Crystal; Space group; Functional; Remark; Formation energy per atom [eV/atom]
SnHgPbS₃; P3m1, trigonal; N12; -; -0.22
Ca3Ag2Ge; P4/mmm; r2SCAN; -; -0.41
Sc₂Te; P3̄m1, trigonal; LDA; doubtful: it includes the strain energy of another functional's geometry; -0.61
RhRbCs₂F₆; R3̄, rhombohedral; LDA; doubtful: it includes the strain energy of another functional's geometry; -2.58
SnAgAu; P4/nmm, tetragonal; AM05; -; -0.13
TaRu4Al3; Pmmm; r2SCAN; -; -0.74
InScO3; Imma; PBEsol; -; -2.50
Ag₂SrSi₂; I4/mmm, tetragonal; WC; -; -0.39
AlRuTi₂; Immm, orthorhombic; WC; -; -0.49
NbZn2; P6/mmm; WC; -; -0.09
Cr2InB; P63/mmc; r2SCAN; -; 0.16
Ti2WAl3; Cmmm; r2SCAN; -; -0.33
Ge₂BiInTe₅; Cm, monoclinic; PBEsol; -; -0.11
Lu3InS6; R3; r2SCAN; -; -1.93
HfGe₅N₈; I4̄, tetragonal; r2SCAN; -; -0.31
Ba2ZrSnO6; P4/mmm; r2SCAN; -; -3.04
ScPd4AlGa2; P4/mmm; HSE06; -; -0.97
ordered Sn₁.₅Si₁.₅N₄; R3̄m, rhombohedral; HSE06; -; -0.28
GaInAg₂TeSe₃; P1, triclinic; PBEsol; -; -0.34
Zn₄Ra₂AsP₃; Amm2, orthorhombic; PBEsol; -; -0.63
ZnRhTi; C2/c, monoclinic; SG4; -; -0.54
LiCuGa2Se4; I-4; r2SCAN+D4; doubtful: it includes the strain energy of another functional's geometry; -0.80
Cs₂TeO₄ (caesium tellurate); I4/mmm, tetragonal; LAK; doubtful: it includes the strain energy of another functional's geometry; -1.53
SnZrHfBa₃O₉; P3m1, trigonal; BLYP; -; -3.14
MgCu2InGaS5; Cm; PET-OMat-S (machine-learned potential); -; -0.69
InGa₄P₂Bi₃; R3m, rhombohedral; LAK; doubtful: it includes the strain energy of another functional's geometry; -0.13
HfGe; Fm3̄m, cubic; r2SCAN; -; -0.69
ZnCu₂GeS₃Te; Cm, monoclinic; r2SCAN; -; -0.45
Ga₄BP₅; I4̄, tetragonal; PBEsol; -; -0.35
Mn3Cu; Pm-3m; optB88-vdW; doubtful: it includes the strain energy of another functional's geometry; 0.24
Cu₂AgRu₃; P4/mmm, tetragonal; PET-OMAD-S (machine-learned potential); -; 0.50
RuTi₂B₂; P4/mbm, tetragonal; vdW-DF-cx; doubtful: it includes the strain energy of another functional's geometry; -0.97